A substrate-free layer, 1.22 nm thick, parallel to the (11-20) plane of ruthenium (Ru) (P6_3/mmc) (9 atomic layers) was studied in RPBE on rescaled r2SCAN geometries (remark: this method missed its lab check on elements' work functions), where its work function equals 4.21 eV. the CH3CH(CH3)O(ads) layer on TiSi(210) (Si-term., b < c < a) (0.97 nm² cell) was studied in rev-vdW-DF2 (remark: the surface itself rearranges), where its Φ(θ = 6.2 nm⁻²) equals 3.09 eV and its average net Bader charge on each adsorbate at 6.2 nm^-2 equals -0.67 e. Within r2SCAN, a substrate-free layer, 1.78 nm thick, parallel to the (111) plane of iridium (Ir) (Fm-3m) (8 atomic layers, with 7.8 H atoms/nm² adsorbed in an ordered layer on the top face) (remark: this method missed its lab check on elements' work functions) is found to have an average work function of the top and bottom surfaces of 5.52 eV. Within r2SCAN, a free-standing 0.69 nm thick (111) film of Al (Fm-3m) (3 atomic layers, with 7.3 F atoms/nm² adsorbed in an ordered layer on the top face) (remark: this method missed its lab check on elements' work functions; partly reconstructed from the ideal cut) is found to have an average work function of the top and bottom surfaces of 4.21 eV. Within rev-vdW-DF2, NO-covered Al-terminated RuAl(100) (1.07 nm² cell) is found to have a Φ(θ = 0.9 nm⁻²) of 3.77 eV, an average net Bader charge on each adsorbate at 0.9 nm^-2 of -2.38 e, a Φ(θ = 1.9 nm⁻²) of 4.17 eV and an average net Bader charge on each adsorbate at 1.9 nm^-2 of -2.39 e. an adlayer of atomic N on Si-terminated C49-TiSi2(021) (axes a < c < b) (1.36 nm² cell) was studied in rev-vdW-DF2 (remark: the surface itself rearranges; lies above a mixture of thinner and denser layers in rev-vdW-DF2), where its Φ(θ = 7.4 nm⁻²) equals 4.45 eV, its average net Bader charge on each adsorbate at 7.4 nm^-2 equals -2.05 e, its Φ(θ = 11.1 nm⁻²) equals 4.66 eV and its average net Bader charge on each adsorbate at 11.1 nm^-2 equals -2.02 e. an adlayer of MoCp on Mo(111) (1.2 nm² cell) was studied in rev-vdW-DF2, where its Φ(θ = 3.3 nm⁻²) equals 3.61 eV and its average net Bader charge on each adsorbate at 3.3 nm^-2 equals -0.36 e. Within rev-vdW-DF2, atomic boron adsorbed as a layer on Rh(211) (1.07 nm² cell) (remark: the surface itself rearranges) is found to have a Φ(θ = 23.4 nm⁻²) of 5.64 eV and an average net Bader charge on each adsorbate at 23.4 nm^-2 of 0.09 e. Cl/NiAl(110) with 1.1 Cl atoms nm⁻² adsorbed on the originally clean surface (0.92 nm² cell) was studied in r2SCAN+rVV10 (remark: this method missed its lab check on level shifts), where its work function equals 4.82 eV and its change in work function from the unmodified surface equals -0.06 eV. an adlayer of dmap on Ni/Si-terminated NiSi(111) (1.54 nm² cell, dmap: 1-dimethylamino-2-propoxide) was studied in rev-vdW-DF2, where its Φ(θ = 0.6 nm⁻²) equals 3.84 eV, its average net Bader charge on each adsorbate at 0.6 nm^-2 equals -0.82 e, its Φ(θ = 1.3 nm⁻²) equals 3.06 eV, its average net Bader charge on each adsorbate at 1.3 nm^-2 equals -0.85 e, its Φ(θ = 1.9 nm⁻²) equals 2.56 eV and its average net Bader charge on each adsorbate at 1.9 nm^-2 equals -0.87 e. Within r2SCAN, a free-standing wire, 0.62 nm across and running along [100], of tungsten (W) (Im-3m) (6 atoms per repeat) (remark: this method missed its lab check on elements' work functions) is found to have a work function of 3.94 eV. A substrate-free layer, 0.82 nm thick, parallel to the (110) plane of ruthenium monosilicide (RuSi) (Pm-3m) (4 atomic layers) was studied in PBEsol on rescaled r2SCAN geometries (remark: this method missed its lab check on elements' work functions), where its work function equals 5.01 eV.